formula; space group; system; functional; remark; result
reaction Al(Me-amd)I* → AlI* + Me-amd* on Al-terminated NiAl(100); -; Me-amd: N,N'-dimethylacetamidinate; RPBE//rev-vdW-DF2; this method puts whole depositions too far uphill; reaction energy E_rxn, non-interacting separate adsorbates -0.39 eV
bare Mo(110) surface; -; band of the antisymmetric C-H stretch of CH3 bonded to three Mo (one mode per cell) at the reacting site after the step GaMe3 → GaMe2* + Me*, cell covering 1.1 square nanometres; rev-vdW-DF2; "such values missed their lab check in r2SCAN+rVV10; the product may have lower forms"; band position (harmonic approximation) 2665 cm-1
thermal ALD of Cu on Cu(111) from [Cu(iPr-amd)]2, then O3; -; doses: 10 Pa for 2 s then 100 Pa for 10 s, with 5 s purges, iPr-amd: N,N'-diisopropylacetamidinate; a mean-field microkinetic model on optB88-vdW//rev-vdW-DF2 (worse than guessing on published processes); "this model missed its lab check; the growth of metal is probably false, as such processes give oxides; the precursor already loosens a ligand as it lands; the model has no sink for the precursor's carbon, so any that stays limits growth; saturation is unsure, as dense layers rebuild the surface; unlimited, CVD-like growth from an endless supply of gas, with solid C favoured"; "net number of Cu atoms deposited per unit area per cycle at 200 °C 280 atoms/nm²; net number of Cu atoms deposited per unit area per cycle at 400 °C 35000 atoms/nm²"
bare monoclinic HfO2(-111); -; C atom (bonded to H and 3 F) of intact adsorbed CHF3, coverage 0.76 per nm²; r²SCAN on r²SCAN+rVV10 geometries; less sure, as electrons probably drifted into a level that the hole pulls down; "Bader charge of C with the core hole (hole charge included) 0.85 e; Bader electron gain ΔN of the adsorbate in response to core ionization (overestimates the transferred charge) 0.16"
antipolar Pbca phase of HfO2 with Ca and Ta substituted on 6.25% and 12.5% of the cation sites, respectively; -; zero external stress, random alloy modelled by one Hf26Ta4Ca2O64 SQS; r²SCAN+rVV10; not checked against measurements; ΔE relative to the polar Pca2_1 phase -16.3 meV per formula unit
clean rutile-type GeO2(110); -; "etch step *OH + *OH → *O + H2O(g) (H2O forming from OH and a neighbouring OH; once the site has reacted with 2 HCl), computational cell spanning 1.07 nm² in the surface plane"; transition-state theory on rev-vdW-DF2//r²SCAN+rVV10; "not checked against measurements; sensitive to the slab's thickness; the initial surface may have a lower form; the products lie above the transition state"; "log10(k/s⁻¹) for barrier crossing at 25 °C -19.6; log10(k/s⁻¹) for barrier crossing at 250 °C -5.3; log10(k/s⁻¹) for barrier crossing at 600 °C 2.3"
monoclinic BiSbTe3; P2/m; Ag substitutional on Sb (Ag(Sb)), alloy with an ordered atomic arrangement; r²SCAN+rVV10 with HSE06 band edges + a hydrogenic model with r²SCAN's band mass; "an unsure finite-size correction; spin-orbit coupling matters here, and is left out; less sure for a partly filled d or f shell; this method missed its lab check"; "trap level Et − Ev (0/1−) 0.00 eV; trap depth Ec − Et (0/1−) 0.60 eV; trap level Et − Ev (1−/2−) 0.00 eV; trap depth Ec − Et (1−/2−) 0.60 eV"
baddeleyite (zirconia); -; Al–La complex (Al(Zr)–La(Zr)), charge -1, spin 1/2, about C1 symmetry, nucleus: Zr with 7 O at 2.02 to 2.34 Å, 3.62 Å from the atom with the most spin; DD-PBE0 on HSE06 geometries; "this charge is never the stable one; the isotropic part is numerically unsure by about 3 MHz; the isotropic part lacks core polarization"; ⁹¹Zr isotropic hyperfine coupling constant 3.53 MHz
Nb; Im-3m; free-standing 1.17 nm thick (110) film, 5 atomic layers, with 6.4 F atoms/nm² adsorbed in an ordered layer on the top face; RPBE on rescaled r²SCAN geometries; -; density of states at the Fermi energy per conductor atom 1.41 states/(eV atom)
reaction Rh(EtCp)(cod)* → Rh(cyclo[CCH2CH2CHCHCH2CH2CH])(EtCp)* + H* on Rh(211) precovered with 7.9 NH per nm²; -; 1.78 nm² cell, cod: 1,5-cyclooctadiene; rev-vdW-DF2; "this method missed its lab check on clean surfaces' barriers; it binds differently on the clean surface"; change in apparent activation energy relative to the clean surface, both measured from the gas phase 2.46 eV
Ge dangling bond back-bonded to two Ge and one O near the HfO2/Ge(001) interface; -; 0.4 Å into the Ge from interface 2, the lower (001) face of Ge against HfO2, total charge 0, reaction: Ge-H + H2O → Ge-OH + H2; HISS; "one path at one site in one model; an end point may not be fully relaxed; may include a change elsewhere in the stack; more than one step, with one saddle converged; not checked against measurements"; transition-state energy relative to the isolated neutral passivated site and gas-phase H2O 0.43 eV
tetragonal ordered Ga0.5Al0.5Sb; P-4m2; Cl substitutional on Sb (Cl(Sb)), alloy with an ordered atomic arrangement; DD-RSH-CAM; -; highest stable charge state 2 e
low-cristobalite SiO2(101) with 4.9 F per nm²; -; ligand transfer F* + Htfac → tfac* + HF (tfac = trifluoroacetylacetonate), which hands tfac to a top Si atom (originally bonded to 3 O and 1 F), simulation cell with a 1.63 nm² cross-section parallel to the surface; rev-vdW-DF2//r²SCAN+rVV10; "r2SCAN+rVV10 missed its lab check on barriers; the product has a lower form"; largest cumulative energy rise from any state to a later one on the reaction and desorption pathway 1.48 eV
the reaction Ir(chd)* + O* → Ir* + cyclo[CH(O)CHCH2CH2CHCH]* on Ir(100); -; chd: 1,3-cyclohexadiene; r²SCAN+rVV10//rev-vdW-DF2; "the same calculation in rev-vdW-DF2 missed its lab check; the saddle is only one stage's, and another may be higher; DFT didn't follow the whole path"; activation barrier from reactants adsorbed at infinite separation 2.21 eV
a-InZnO (In:Zn = 1:3); -; defect-free; DFT (r2SCAN); "such values missed their lab check; a learned potential made the glass"; "mean absolute ¹⁷O quadrupolar coupling constant C_Q averaged over 7 quenched samples 2.44 MHz; average absolute oxygen-17 quadrupole coupling constant C_Q (smallest of 7 quenched samples) 2.33 MHz; largest site-averaged ¹⁷O C_Q magnitude among 7 quenched models 2.58 MHz; 1σ of the mean absolute ¹⁷O C_Q over 7 quenched samples 0.11 MHz; mean size of the quadrupole coupling C_Q of ⁶⁷Zn, mean over 7 quenched samples 20.5 MHz; mean size of the quadrupole coupling C_Q of ⁶⁷Zn, lowest of 7 quenched samples 18.9 MHz"
AlSb; F-43m; recoiling Al atom, bonded to 4 Sb, 144-atom cell at 0 K, kicked about 3° off [-1-1-1], 68° from pointing at a bonded neighbour, on a line that passes 2.3 Å from the Sb atom 4.6 Å ahead, one trajectory after a recoil of 24.8 eV; r²SCAN molecular dynamics; -; "displacement of the primary knock-on atom from its lattice site at 3.39 fs 0.45 Å; displacement of the primary knock-on atom from its lattice site at 5.1 fs 0.67 Å; displacement of the primary knock-on atom from its lattice site at 7.7 fs 1.01 Å; displacement of the primary knock-on atom from its lattice site at 11.21 fs 1.46 Å; displacement of the primary knock-on atom from its lattice site at 16.56 fs 2.13 Å; displacement of the primary knock-on atom from its lattice site at 23.91 fs 3.03 Å"
anatase-phase TiO2 (space group I41/amd) with 3.12% of the Ti atoms replaced by Ce (9.1×10²⁰ cm⁻³); -; periodically repeated neutral dopants, lattice constants fixed at the undoped r2SCAN values, no SOC; DFT (r2SCAN); not checked against measurements; "mean energy of the Ce f level in the conduction band (above the valence band edge) 3.09 eV; bottom of the Ce f level in the conduction band (above the valence band edge) 2.78 eV; top of the Ce f level in the conduction band (above the valence band edge) 3.34 eV; filling of the Ce f level in the conduction band 0.0 %; share on Ce of the Ce f level in the conduction band 74 %"
elementary step SiH3N(C(CH3)(NCH(CH3)2))(CH(CH3)2)(ads) → iPr-amd(ads) + SiH3(ads) on NiSi(010) with Ni/Si termination, indexed with axes b < a < c; -; iPr-amd: N,N'-diisopropylacetamidinate; rev-vdW-DF2; "this method missed its lab check; a lower, chelated state may have been missed; the surface itself rearranges; the barrier may be too low, as DFT didn't follow the whole path"; activation energy from the adsorbed reactant 0.94 eV
β-Si3N4; P63/m; interstitial Pt, neutral, 1e20 defects/cm³, averaged over directions; HSE06 (partly with r²SCAN force constants) + T-matrix and Boltzmann transport; "the same calculation in r2SCAN missed its lab check; may not be converged in the phonon mesh; the change in the bonds probably reaches beyond the atoms calculated; this method makes the pure crystal's conductivity far too high; a defect's relative effect may be much too large"; phonon thermal conductivity degradation (T = 300 K) 50 %
gaseous BF3(py); -; name: trifluoro(pyridine)boron; G0W0@ωB97X-D3(BJ)//ωB97X-D3(BJ); -; "binding energy of the occupied level numbered 13 from the HOMO, degenerate sets counted once 17.4 eV; binding energy of the occupied level numbered 14 from the HOMO, degenerate sets counted once 17.7 eV; binding energy of the occupied level numbered 15 from the HOMO, degenerate sets counted once 18.6 eV; binding energy of the occupied level numbered 16 from the HOMO, degenerate sets counted once 19.7 eV"
4H-SiC; P63mc; Mg on Si's site next to a vacancy of Si, on the quasi-cubic site of Si and the quasi-cubic site of Si, net spin 0 μB at charge 0 and 1 μB at charge -1, in a metastable form at charge -1; DFT (r2SCAN); "the same atoms are lower as another defect; the spin is unsure; may be a broken-symmetry spin state"; "generalized coordinate change ΔQ, charge states 0/-1 0.82 amu^½ Å; largest atom displacement on changing charge state, 0/-1 0.10 Å"
the aqueous conversion of [Ce(C4H5O6)(H2O)6]³⁺ (dodecahedral, singlet, ligand bound by 1 alcohol O and 1 carboxyl O, protonated at alcohol O and carboxyl O ×2) to [Ce(C4H5O6)(H2O)7]³⁺ (tricapped trigonal prismatic, singlet, ligand bound by 1 alcohol O and 1 carboxyl O, protonated at alcohol O and carboxyl O ×2); -; "balanced by liquid water; ligand, in any protonation state: L-tartrate"; r²SCAN-D4/SMD//B3LYP-D4 with no outer waters; not checked against measurements; ΔG° at 25 °C 2.1 kJ/mol
InGaZnO4 in the amorphous state; -; "In atom (neighbours O at 2.09, 2.10, 2.12, 2.13 and 2.22 Å; nearest metal Zn at 2.91 Å; 5.07 Å from the defect) at an O vacancy holding one H (charge 0; as H on metal; the missing O was bonded to 1 Ga and 2 Zn; nearest metals Ga at 1.9 Å, Zn at 1.9 Å, Zn at 2.2 Å, Zn at 3.4 Å and Ga at 3.8 Å)"; HSE06 on r²SCAN geometries; "not checked against measurements; a learned potential made the glass; it may ionize in a larger cell; this method's Ga and In couplings were 30 to 70% too small in two measured radicals; the isotropic part lacks core polarization; this form is never the stable one in HSE06"; "isotropic part of the ¹¹⁵In hyperfine tensor 203 MHz; smallest-magnitude eigenvalue of the In-115 hyperfine matrix 199 MHz; ¹¹⁵In hyperfine interaction along the principal axis of second-strongest coupling 199 MHz; A_max(¹¹⁵In) (hyperfine principal value of largest magnitude) 210 MHz"
tetragonal Ti2CN; I41/amd; O(i) migration, O on the N site with that atom kicked out in the ground state, along the fastest diffusion direction, [001]; r²SCAN + harmonic transition-state theory; "not checked against measurements; the lowest interstitial has a host atom off its site, which may take a high barrier to reach; in the undisturbed crystal it would dissolve less, bind to vacancies much more strongly and perhaps move faster; most of the impurity would be trapped at vacancies, so a measured diffusivity would be lower; reaching this path from the most stable site may cost more"; "common logarithm of the diffusion constant in m² s⁻¹ at 100 °C -31.6; common logarithm of the diffusion constant in m² s⁻¹ at 400 °C -20.8; common logarithm of the diffusion constant in m² s⁻¹ at 800 °C -15.8; diffusion Ea (local Arrhenius slope, 400 °C) 1.79 eV; log₁₀ of the diffusivity prefactor in m²/s at 400 °C -7.4"
Sn(C3H2O4)(OH)⁻ (aq); -; "trigonal pyramidal, singlet, ligand bound by 2 carboxyl O; ligand, in any protonation state: malonate"; ωB97M-V/SMD//B3LYP-D4 with 12 explicit outer waters; -; total intrinsic atomic orbital (IAO) charge on the outer waters -0.38 e
clean anatase-TiO2(101) slab; -; Cl atom (bonded to Ti of the surface) of reacted SiCl4 (split into Cl3Si (on O and Ti) and Cl (on Ti)), θ = 0.86 nm⁻²; r²SCAN on r²SCAN+rVV10 geometries; other products may be lower; "Cl Bader charge (ground state) -0.55 e; Bader charge of Cl with the core hole (hole charge included) 0.08 e; Bader electron gain ΔN of the adsorbate in response to core ionization (overestimates the transferred charge) 0.33"
zinc blende AlN with P on 2.08% of the anion sites; -; stress-free, Al48PN47 cell; DFT-PBEsol; not checked against measurements; ΔE vs. wurtzite (B4) 41.9 meV per formula unit
gas-phase dissociative ionization Mn(OH)(hfac) + e⁻ → Mn(OH) + hfac⁺ (rearranged) + 2 e⁻; -; hfac: hexafluoroacetylacetonato; B2GP-PLYP-D3(BJ)//ωB97X-D3(BJ); not checked against measurements; thermochemical onset at 0 K 14.85 eV
wurtzite GaN; P63mc; vacancy of N next to interstitial H, charge +2, atom: Ga with 3 N at 1.88 Å, 2.3 Å from the defect; PBEsol ΔSCF on r²SCAN geometries; "such values missed their lab check, which had only other elements; the H fills the vacancy"; Ga 2p core-level shift relative to the perfect crystal 1.45 eV
CaMgSi2O6 in the amorphous state; -; reaction Si-O + HF → Si-F + H-O of one molecule with one Si-O bond, at the bond with the lowest-energy activated complex found; rev-vdW-DF2 on r²SCAN+rVV10 geometries; "barely checked against measurements; a learned potential made the glass; probably about 0.2 eV too low, to judge by coupled cluster on molecules; the search is unsure in glasses with a metal; the molecule may have easier ways to react; the attacked bond doesn't fully break; includes the molecule's move from another atom, where it may react more easily"; barrier height from the molecule's lowest-energy configuration adjacent to the bond 0.10 eV
amorphous In-Ga-Zn-O (In:Ga:Zn = 1:1:2); -; Ga atom (bonded to 4 O at 1.81 to 1.87 Å), pristine, quenched model 8; HSE06 on r²SCAN geometries; "such values missed their lab check; a learned potential made the glass"; nuclear quadrupole coupling constant C_Q of ⁷¹Ga 16.6 MHz
V_O near the interface of orthorhombic HfO2 with its (100) face on amorphous SiO2; -; o-HfO2, d = 5.7 Å from interface 2, 3 Hf neighbours; hybrid DFT (HSE06); "one site in one model; a nearby site is lower; a lower state of another sort isn't counted; this method missed its lab check"; "Fermi energy, from the orthorhombic HfO2 VBM, at which charge states +2 and +1 are equally stable 3.68 eV; adiabatic (+2/+1) trap level below the orthorhombic HfO2 conduction band 2.35 eV; Et − Ev (+2/+1), a-SiO2 4.08 eV; trap depth below the conduction band of amorphous SiO2, +2/+1 transition 3.39 eV"